Within r2SCAN, Zn$_5$N$_3$ (space group No. 164) is found to have a total magnetic moment per atom of 0.00 Bohr magnetons per atom. Within r²SCAN+rVV10, As$_9$F (space group No. 146) is found to have a shear modulus μ of 10 GPa and a Young's modulus of 25 GPa. Al2SnSi2 (space group I41/amd) was studied in r2SCAN, where its formation energy equals 0.23 eV/atom. pyroxene-type GaBiO$_3$ was studied in HSE06, where its calculated energy band gap equals 3.09 eV. Within r2SCAN, ordered MnTe$_{0.5}$Se$_{0.5}$ (space group No. 187) is found to have a bulk modulus K of 61 GPa. Al$_4$NiCo$_2$ (space group No. 139) was studied in r2SCAN (remark: the magnetic order is undecided), where its maximum magnetic moment on an individual atom equals 0.72 μ_B, its μ$_{0M}$ equals 0.00 T, its magnitude of the spin polarization at the Fermi level equals 0.00 % and its magnetic energy difference ΔE = E$_{other}$ − E$_{FM}$ (lowest-energy other order) equals -4 meV per magnetic atom. Within r2SCAN, Be$_4$AlHC$_2$O (space group No. 186) is found to have a total magnetic moment per atom of 0.00 Bohr magnetons per atom. Nb$_2$SrO$_5$ (space group No. 4) was studied in r²SCAN+rVV10, where its formation energy equals -3.06 eV/atom. Nb$_5$O$_7$ (space group No. 25) was studied in r2SCAN, where its density equals 6.53 g/cm3, its ΔE vs. competing phases equals 91 meV atom⁻¹, its energy of cohesion equals 6.77 eV/atom and its DOS at the Fermi level equals 0.25 per eV per atom. Within r2SCAN, Zr$_5$B$_3$ (space group No. 63) is found to have a density of 6.34 g/cm3, a ΔE vs. competing phases of 77 meV atom⁻¹, an energy of cohesion of 6.40 eV/atom and a DOS at the Fermi level of 0.75 per eV per atom. Within HSE06, SmK$_3$Sb$_2$ (space group No. 72) (remark: 4f levels left out) is found to have a calculated energy band gap of 1.66 eV. Within r²SCAN+rVV10, CoGa2VTe6 (space group P2/m) is found to have a formation energy of -0.31 eV/atom. CoLaC (space group No. 14) was studied in r2SCAN (remark: not an altermagnet), where its current spin polarization along the optimal direction equals 0.00 %, its maximal altermagnetic spin-splitting energy equals 0.00 eV and its avg. altermagnetic splitting ΔE$_{avg}$ equals 0.000 eV. CuLiAsO$_4$ (space group No. 84) was studied in r²SCAN+U, where its calculated energy band gap equals 2.30 eV. Within r2SCAN, TiGa$_2$MgO$_6$ (space group No. 148) is found to have a total magnetic moment per atom of 0.00 Bohr magnetons per atom. Within r2SCAN, MnBaSbSe$_4$ (space group No. 14) is found to have a density of 5.23 g/cm3, a ΔE vs. competing phases of 133 meV atom⁻¹, an energy of cohesion of 3.53 eV/atom and a DOS at the Fermi level of 0.09 per eV per atom. Within r²SCAN+U, BaFe4O7 (space group P-31c) is found to have a total magnetic moment per atom of 0.00 Bohr magnetons per atom. Within r²SCAN+U, BaMgVF6 (space group C2/c) is found to have a density of 4.46 g/cm3 and a ΔE vs. competing phases of 13 meV atom⁻¹. Ti$_5$LiK$_2$O$_{12}$ (space group No. 1) was studied in r²SCAN+U (remark: the magnetic order is undecided), where its total magnetic moment per atom equals 0.05 Bohr magnetons per atom. Within r2SCAN, W$_4$YB (space group No. 191) is found to have a total magnetic moment per atom of 0.00 Bohr magnetons per atom. Within r2SCAN, V$_3$Na$_2$O$_7$ (space group No. 12) is found to have a maximum magnetic moment on an individual atom of 0.72 μ_B, a μ$_{0M}$ of 0.00 T and a magnetic energy difference ΔE = E$_{other}$ − E$_{FM}$ (lowest-energy other order) of -29 meV per magnetic atom. Within r2SCAN, TiGaInO$_5$ (space group No. 62) is found to have a formation energy of -2.42 eV/atom. Within r2SCAN, Cr$_6$B (space group No. 47) is found to have a maximum magnetic moment on an individual atom of 2.48 μ_B, a μ$_{0M}$ of 0.08 T and a magnitude of the spin polarization at the Fermi level of 20 %. Within r2SCAN, AlScSiO$_5$ (space group No. 61) is found to have a total magnetic moment per atom of 0.00 Bohr magnetons per atom.